Calculated properties

| compound | space group | case | method | remark | strain energy (at 32.5% tensile strain) [meV/atom] | strain energy (at 35% tensile strain) [meV/atom] | strain energy (at 37.5% tensile strain) [meV/atom] | strain energy (at 40% tensile strain) [meV/atom] |
|---|---|---|---|---|---|---|---|---|
| magnesium aluminate (MgAl₂O₄) | Fd3̄m, #227 | spinel structure, uniaxial tension along [110], other stresses relaxed | r2SCAN | past the first instability in r2SCAN | 386.0 | 425.3 | 464.2 | 502.4 |